Simulation summary

When the removal of one surface atom as Rh(g) on initially clean Rh(111) after adsorption of 12.1 F atoms per nm² (0.75 nm² surface cell) is calculated with RPBE//r2SCAN+rVV10 (remark: not checked against measurements; a rebuilt layer, which a real surface needn't reach; an upper bound; r2SCAN+rVV10's magnetism here may be an artefact), the E_removal (easiest site found, any ligands from the surface) is 5.05 eV.
We ran rev-vdW-DF2//r2SCAN+rVV10 on the removal of one surface atom as SiF4(g) on restructured amorphous Si₃N₄ surface with F and NH, at a HF coverage of 0.9 nm⁻² (1.16 nm² surface cell) (remark: not checked against measurements; a rebuilt layer, which a real surface needn't reach; an upper bound; one patch of a glass that a learned potential made) and found that its E_removal (easiest site found, any ligands from the surface) is 6.33 eV.
We ran HSE06//r2SCAN+rVV10 on the removal of one surface atom as SiCl4(g) on (112̄0) face of 4H-SiC, initially bare, after uptake of 11.2 Cl per square nanometre (1.07 nm² surface cell) (remark: not checked against measurements; a rebuilt layer, which a real surface needn't reach; an upper bound) and found that its E_removal (easiest site found, any ligands from the surface) is 1.12 eV.
When the removal of one surface atom as NH3(g) on GaN(101̄0) slab, initially bare, with H surface coverage of 18.3 atoms per square nanometre (0.99 nm² surface cell) is calculated with HSE06//r2SCAN+rVV10 (remark: not checked against measurements; a rebuilt layer, which a real surface needn't reach; an upper bound), the E_removal (easiest site found, any ligands from the surface) is 2.26 eV.
When the removal of one surface atom as SnF4(g) on F-substituted rutile SnO₂(110) (initially bare, 3.1 O/nm² replaced, 2 F per O) (1.29 nm² surface cell) is calculated with rev-vdW-DF2//r2SCAN+rVV10 (remark: not checked against measurements; an upper bound; sensitive to the slab's thickness), the E_removal (easiest site found, any ligands from the surface) is 5.32 eV.
When the removal of one surface atom as W(g) on initially clean W(110) after adsorption of 7.1 S atoms per nm² (0.85 nm² surface cell) is calculated with RPBE//r2SCAN+rVV10 (remark: not checked against measurements; an upper bound), the E_removal (easiest site found, any ligands from the surface) is 8.21 eV.
When the removal of one surface atom as CCl(g) on diamond(111), with one H on each top C atom, after replacing 9.1 H per nm² by Cl (0.88 nm² surface cell) is calculated with r2SCAN+rVV10 (remark: not checked against measurements; an upper bound), the E_removal (easiest site found, any ligands from the surface) is 8.48 eV.
When the removal of one surface atom as SiCl4(g) on initially bare Si(111)-(2×2) adatom–rest-atom surface after adsorption of 3.9 HCl per nm² (1.53 nm² surface cell) is calculated with RPBE//r2SCAN+rVV10 (remark: not checked against measurements; a rebuilt layer, which a real surface needn't reach; an upper bound), the E_removal (easiest site found, any ligands from the surface) is 5.17 eV.
We ran r2SCAN+rVV10 on the removal of one surface atom as SiCl4(g) on initially bare CoSi2(111), ending in a Si-Co-Si trilayer, after adsorbing 12.8 Cl per nm² (1.10 nm² cell) (remark: not checked against measurements; a rebuilt layer, which a real surface needn't reach; an upper bound) and found that its E_removal (easiest site found, any ligands from the surface) is 0.80 eV.
We ran r2SCAN+rVV10 on the removal of one surface atom as Ta(g) on initially clean Ta(110) after adsorption of 9.8 O atoms per nm² (0.92 nm² surface cell) (remark: not checked against measurements; an upper bound) and found that its E_removal (easiest site found, any ligands from the surface) is 8.26 eV.
We ran r2SCAN+rVV10 on the removal of one surface atom as IrF6(g) on Ir(111)-(2×2)-O (0.25 ML O in fcc hollows) with 23.6 F per nm² adsorbed (1.02 nm² surface cell) (remark: not checked against measurements; a rebuilt layer, which a real surface needn't reach; an upper bound) and found that its E_removal (easiest site found, any ligands from the surface) is 1.96 eV.
We ran RPBE//r2SCAN+rVV10 on the removal of one surface atom as H2O(g) on initially bare monoclinic WO3(001), after adsorbing 1.8 HBr per nm² (1.08 nm² cell) (remark: not checked against measurements; an upper bound) and found that its E_removal (easiest site found, any ligands from the surface) is 0.50 eV.
When the removal of one surface atom as TiCl4(g) on hydroxylated anatase TiO₂ (001) slab, 4.7 terminal OH per nm², 4.7 OH per nm² replaced by Cl (1.28 nm² surface cell) is calculated with rev-vdW-DF2//r2SCAN+rVV10 (remark: not checked against measurements; an upper bound), the E_removal (easiest site found, any ligands from the surface) is 5.36 eV.
When the removal of one surface atom as MgF2(g) on fluorinated MgO(111) surface, 13.1 bridge-bonded F per nm², carrying 2.2 adsorbed HF per nm² (0.92 nm² surface cell) is calculated with r2SCAN+rVV10 (remark: not checked against measurements; an upper bound), the E_removal (easiest site found, any ligands from the surface) is 5.00 eV.
When the removal of one surface atom as Ge(g) on Ge(110) surface with each top-layer Ge bonded to one H, after 0.7 O/nm² are adsorbed (1.36 nm² surface cell) is calculated with r2SCAN+rVV10 (remark: not checked against measurements; an upper bound), the E_removal (easiest site found, any ligands from the surface) is 6.30 eV.
We ran rev-vdW-DF2//r2SCAN+rVV10 on the removal of one surface atom as AgBr(g) on initially clean Ag(111) after adsorption of 1.2 Br atoms per nm² (0.86 nm² surface cell) (remark: not checked against measurements; an upper bound) and found that its E_removal (easiest site found, any ligands from the surface) is 3.33 eV.
When the removal of one surface atom as AuF(g) on initially clean Au(111) after adsorption of 3.4 F atoms per nm² (0.87 nm² surface cell) is calculated with rev-vdW-DF2//r2SCAN+rVV10 (remark: not checked against measurements; an upper bound), the E_removal (easiest site found, any ligands from the surface) is 3.34 eV.
When the removal of one surface atom as Zr(g) on initially bare ZrN(100), after adsorbing 19.1 Cl per nm² (0.84 nm² cell) is calculated with rev-vdW-DF2//r2SCAN+rVV10 (remark: not checked against measurements; a rebuilt layer, which a real surface needn't reach; an upper bound; its electronic state is in doubt; the slab may be too thin), the E_removal (easiest site found, any ligands from the surface) is 12.12 eV.
When the removal of one surface atom as InCl3(g) on In₀.₅Ga₀.₅As(110) slab, initially bare, with Cl surface coverage of 2.7 atoms per square nanometre (1.46 nm² surface cell) is calculated with HSE06//r2SCAN+rVV10 (remark: not checked against measurements; a rebuilt layer, which a real surface needn't reach; an upper bound; the alloy is an ordered stand-in), the E_removal (easiest site found, any ligands from the surface) is 2.57 eV.
When the removal of one surface atom as SrBr2(g) on reconstructed SrO-terminated tetragonal SrTiO₃(001) after hydroxylation, with bridging OH on two Sr and lattice OH, in which 5.0 OH per nm² have been replaced by Br (1.21 nm² surface cell) is calculated with RPBE//r2SCAN+rVV10 (remark: not checked against measurements; a rebuilt layer, which a real surface needn't reach; an upper bound), the E_removal (easiest site found, any ligands from the surface) is 2.24 eV.
We ran r2SCAN+rVV10 on the removal of one surface atom as GeH4(g) on initially bare Si0.5Ge0.5(100), with buckled dimers (p(2×2)), after adsorbing 13.1 H per nm² (1.23 nm² cell) (remark: not checked against measurements; a rebuilt layer, which a real surface needn't reach; an upper bound; one random arrangement of the alloy) and found that its E_removal (easiest site found, any ligands from the surface) is 0.75 eV.
When the removal of one surface atom as PdO(g) on initially clean Pd(111) after adsorption of 7.6 O atoms per nm² (0.79 nm² surface cell) is calculated with rev-vdW-DF2//r2SCAN+rVV10 (remark: not checked against measurements; a rebuilt layer, which a real surface needn't reach; an upper bound; its electronic state is in doubt; r2SCAN+rVV10's magnetism here may be an artefact), the E_removal (easiest site found, any ligands from the surface) is 4.73 eV.
When the removal of one surface atom as NF3(g) on initially bare HfN(100), after adsorbing 7.4 F per nm² (0.81 nm² cell) is calculated with r2SCAN+rVV10 (remark: not checked against measurements; an upper bound; r2SCAN+rVV10's magnetism here may be an artefact), the E_removal (easiest site found, any ligands from the surface) is 17.72 eV.
We ran RPBE//r2SCAN+rVV10 on the removal of one surface atom as InF3(g) on InP(110) slab, initially bare, with F surface coverage of 20.4 atoms per square nanometre (1.47 nm² surface cell) (remark: not checked against measurements; a rebuilt layer, which a real surface needn't reach; an upper bound) and found that its E_removal (easiest site found, any ligands from the surface) is 1.66 eV.